- Sn₂AuSb (R3m), (112̄0) facet, 4.1 Å film: PBEsol+D3(BJ) work function 4.59 eV
- ordered W₀.₇₅Mo₀.₂₅ (I4/mmm), (100) facet, 11.1 Å film: HSE12s work function 4.79 eV
- Pd₂Te₃ (R3̄c), (101̄1) facet, 11.5 Å film: r2SCAN work function 5.04 eV
- Y3PtAl3Ge2 (P-62m), (10-10) surface, 12.0 Å film: LDA work function 2.82 eV
- GaInAuCa (C2/m), (100) facet, 10.4 Å film: r2SCAN work function 3.15 eV
- Y6Rh5Cu (Cmmm), (010) surface, 14.3 Å film: r2SCAN+SOC work function 3.41 eV
- PdV2S2Se4 (C2/m), sheet, 1 layer: r2SCAN+rVV10 work function 5.49 eV
- InSbSe₃, titanium dopant on an indium site (TiIn) in a sheet, 1 in 4: LDA (remark: doubtful) work function 5.07 eV
- Ag4Sn (I4/m), (101) surface, 3.5 Å film: r2SCAN work function 4.29 eV
- Mn₂CrSi (P4/mmm), (110) facet, 3.9 Å film: r2SCAN (remark: doubtful) work function 4.59 eV
- Ni₆Nb₂Ta₅ (R3̄m), (101̄1) facet, 12.5 Å film: HSE06 work function 4.28 eV
- MoNb₅ (P4/mmm), (110) facet, 6.9 Å film: PBEsol work function 4.65 eV
- Ti₄C₃Bi (R3̄m), (112̄0) facet, 4.7 Å film: LDA work function 3.78 eV
- GaCoTi₂ (P4/mmm), (110) facet, 3.9 Å film: HSE06 work function 4.19 eV
- BiAuAs (P2₁3), (001) facet, 9.8 Å film: BEEF-vdW work function 4.44 eV
- tin arsenide (SnAs) (P6₃/mmc), (101̄0) facet, 6.9 Å film: PBEsol+D3(BJ) work function 4.69 eV
- half-Heusler NiTiSb, (110) facet, 12.5 Å film: PBEsol work function 4.40 eV
- ZnAu₂Y₃ (P4/mmm), (110) facet, 12.6 Å film: HSE06 work function 3.44 eV
- Ga₃ZnCa, (100)-oriented film, about 8 Å thick, with Eu for the outermost Ca: PBEsol work function 3.96 eV
- PtTaS₂Se₂, chlorine dopant on a selenium site (ClSe) (next to 2 Pt and 1 Ta) in a sheet, 12.5% Cl: HSE06 work function 5.06 eV
- Ni₃CoFe₂ (Cmmm), (010) facet, 10.4 Å film: r2SCAN+rVV10 work function 4.76 eV
- La₂Sr (P3̄m1), (101̄1) facet, 15.5 Å film: vdW-DF-C09 work function 1.68 eV
- ZrHfCSi (P4/mmm), (110) facet, 5.0 Å film: r2SCAN (remark: doubtful) work function 4.81 eV
- HfTaC2 (P4/nmm), (100) surface, 9.6 Å film: PBEsol work function 3.82 eV
- Ni₂TiSi₃ (I4/mmm), (101) facet, 11.0 Å film: AM05 work function 4.34 eV
- InGaTe2 (I4/mcm), (101) surface, 13.0 Å film: PBEsol work function 4.18 eV
- NiPt₂CoFe₄ (P4mm), (110) facet, 3.8 Å film: PBEsol work function 4.99 eV
- Bi₂Sc₄O (I4/mmm), (100) facet, 6.4 Å film: LDA work function 3.59 eV
- AlZnIr₂, (110)-oriented film, about 13 Å thick, with Sc for the outermost Ir: r2SCAN work function 2.75 eV
- Ga₅RhZr₃ (P6̄2m), (101̄0) facet, 22.9 Å film: r2SCAN+SOC work function 3.59 eV
- RhLaBa₂ (P4/nmm), (100) facet, 10.2 Å film: r2SCAN work function 2.35 eV
- Pd₂Cr₂C, (101̄1)-oriented film, about 7 Å thick (on the ordered crystal's own axes), with Fe for the outermost Cr: HSEsol (remark: doubtful) work function 4.74 eV